Calculations on a neutral Si vacancy (site 2 of 3) in Pt4GeSi3 (Pmc21) (32-atom cell, from the pure elements) with LAK (remark: doubtful: it includes the strain energy of another functional's geometry) yield an E_form of -0.01 eV.

Calculations on a neutral vacant Co site (VCo) in Co2ZrSi2 (Fmmm) (under -1% of biaxial strain in the (110) plane (on the ordered crystal's own axes), 25-atom cell, from the pure elements) with PET-OMat-S (machine-learned potential) yield an E_form of 1.25 eV.

With GGA-PBE, we obtain for a neutral Si antisite on the Ge site (SiGe) in GeSi2 (C2/m) (36-atom cell, Ge-rich) (remark: doubtful) an E_form of -0.05 eV.

Calculations on a neutral vacant Cr site (VCr) in CaCrF4 (I4/mcm) (24-atom cell, from the pure elements) with GGA-PBEsol yield an E_form of 0.62 eV.

Calculations on a neutral Se vacancy (4-fold site) in BaFe2Se3 (Cmcm) (24-atom cell, from the pure elements) with SevenNet-0 (machine-learned potential) (remark: doubtful: it relaxed to a cell whose proportions differ from the given one's by over 8%) yield an E_form of 2.04 eV.

With PBE+D3(BJ), we obtain for a neutral Li interstitial (Li_i) in ordered W0.75Mo0.25S2 (Pmm2) (24-atom cell, from the pure elements) an E_form of -0.50 eV.

Calculations on a neutral Se interstitial in 1T-SnSe2 (P-3m1) (27-atom cell, Sn-rich) with SevenNet-0+D3(BJ) (machine-learned potential) yield an E_form of 1.68 eV.

Calculations on a neutral vacant S site (VS) (next to 4 Bi and 2 Sb) in a sheet of Bi3SbS3Te3 (20-atom cell, from the pure elements) with GGA-PBE yield an E_form of 1.56 eV.

With GGA-PBEsol, we obtain for a neutral vacant O site (VO) (site 2 of 4) in ordered Ge0.25Si0.75O2 (Pmmm) (36-atom cell, from the pure elements) an E_form of 6.65 eV.

With GGA-PBEsol, we obtain for a neutral As interstitial (As_i) in CuPt-ordered InP0.5As0.5 (R3m) (28-atom cell, from the pure elements) (remark: doubtful) an E_form of 2.55 eV.

With PET-OMAD-S (machine-learned potential), we obtain for a neutral vacant Si site (VSi) (site 2 of 4) in ordered Zr0.5Ti0.5Si2 (Amm2) (30-atom cell, from the pure elements) an E_form of 1.15 eV.

With SevenNet-l3i5 (machine-learned potential), we obtain for a neutral vacant As site (VAs) (site 1 of 2) in ordered GaP0.5As0.5 (Cm) (32-atom cell, from the pure elements) an E_form of 2.62 eV.

With optB88-vdW, we obtain for a neutral Si antisite on the Pd site (SiPd) in Pt3Pd3GeSi2 (P31m) (27-atom cell, from the pure elements) (remark: doubtful: it includes the strain energy of another functional's geometry) an E_form of 1.57 eV.

Calculations on a neutral vacant Sr site (VSr) in ordered Ba0.5Sr0.5F2 (R-3m) (24-atom cell, from the pure elements) with SevenNet-l3i5+D3(BJ) (machine-learned potential) yield an E_form of 13.40 eV.

With r2SCAN+rVV10, we obtain for a neutral vacant Bi site (VBi) (site 1 of 2) in GeBi2Sb2Te7 (P3m1) (48-atom cell, from the pure elements) (remark: doubtful: it includes the strain energy of another functional's geometry) an E_form of 2.75 eV.

Calculations on a neutral Al vacancy (site 1 of 2) in Al2BAs3 (P3m1) (24-atom cell, from the pure elements) with MACE-MPA-0 (machine-learned potential) yield an E_form of 2.19 eV.

Calculations on a neutral vacant Te site (VTe) (site 2 of 2) in InTe (P-6m2) (32-atom cell, Te-rich) with PBEsol+D3(BJ) (remark: doubtful: it includes the strain energy of another functional's geometry) yield an E_form of 2.54 eV.

Calculations on a neutral vacant O site (VO) (site 4 of 6) in Pb3ZrTi2O9 (Pmm2) (30-atom cell, from the pure elements) with SevenNet-l3i5 (machine-learned potential) yield an E_form of 5.10 eV.

With GGA-PBE, we obtain for a neutral vacant Se site (VSe) (site 3 of 4) in ordered Hf0.75Ti0.25SSe (P3m1) (48-atom cell, from the pure elements) (remark: doubtful: it includes the strain energy of another functional's geometry) an E_form of 1.80 eV.

Calculations on a neutral C-on-N antisite in ZrNbCN (R3m) (28-atom cell, from the pure elements) with SevenNet-0 (machine-learned potential) yield an E_form of 1.11 eV.

With GGA-PBE, we obtain for a neutral N interstitial (N_i) in ordered In0.75Al0.25N (P3m1) (32-atom cell, from the pure elements) an E_form of 2.58 eV.

With PET-OMat-S (machine-learned potential), we obtain for a neutral C interstitial (C_i) in CrSiTe3 (R-3) (30-atom cell, from the pure elements) (remark: doubtful: it includes the strain energy of another functional's geometry) an E_form of 2.82 eV.

With PBE+D3(BJ), we obtain for a neutral vacant N site (VN) (site 2 of 2) in β-Si3N4 (P6_3/m) (42-atom cell, N-rich) (remark: doubtful: it includes the strain energy of another functional's geometry) an E_form of 5.84 eV.

Calculations on a neutral vacant Ga site (VGa) (site 2 of 4) in Ga4Al2P5Sb (P1) (24-atom cell, from the pure elements) with PW91 (remark: doubtful: it includes the strain energy of another functional's geometry) yield an E_form of 3.38 eV.

With r2SCAN+D3(BJ), we obtain for a neutral S antisite on the Mo site (SMo) (site 1 of 2) in WMo2ReS8 (Pmm2) (24-atom cell, from the pure elements) an E_form of 4.89 eV.

With PBE+D3(BJ), we obtain for a neutral vacant Si site (VSi) in LiNbO3-type MgSiO3 (40-atom cell, from the pure elements) an E_form of 13.30 eV.

Calculations on a neutral O interstitial (O_i) in hcp Al (36-atom cell, from the pure elements) with GGA-PBE (remark: doubtful: it includes the strain energy of another functional's geometry) yield an E_form of -3.13 eV.

With SevenNet-l3i5 (machine-learned potential), we obtain for a neutral Mg antisite on the Zn site (MgZn) in Mg2ZnO3 (I4/mmm) (under +0.75% of biaxial strain in the (001) plane, 30-atom cell, from the pure elements) an E_form of -2.80 eV.

With PET-OMat-S (machine-learned potential), we obtain for a neutral Zn vacancy in NaZnAs (P4/nmm) (under +2.25% of biaxial strain in the (001) plane, 24-atom cell, from the pure elements) an E_form of 1.25 eV.

Calculations on a neutral vacant Ti site (VTi) (site 6 of 7) in ordered Hf0.125Ti0.875Si (Pm) (32-atom cell, from the pure elements) with GGA-PBE yield an E_form of 3.29 eV.

Calculations on a neutral vacant Cu site (VCu) in RhCuAl4 (I422) (24-atom cell, from the pure elements) with GGA-PBE yield an E_form of 1.10 eV.

Calculations on a neutral Cu antisite on the Ag site (CuAg) in AgCuI2 (P3m1) (36-atom cell, from the pure elements) with rVV10 (remark: doubtful: it includes the strain energy of another functional's geometry) yield an E_form of -0.18 eV.